formula; method; remark; result
film of Ni(111) on rock salt-structured BaO(001); r²SCAN+rVV10 with HSE06 band edges; -; electron barrier 1.33 eV
Pt(001) on LiGaO2(010) (β-NaFeO2 structure); r²SCAN+rVV10 with HSE06 band edges; -; electron barrier 2.08 eV
Im-3m Nb(111) on P-3m1 La2O3(0001); r²SCAN+rVV10; this method failed a lab check: work of separation; work of separation 1.79 J/m²
film of Ag(001) on wurtzite-structured GaN(10−10); r²SCAN+rVV10; -; spacing 2.20 Å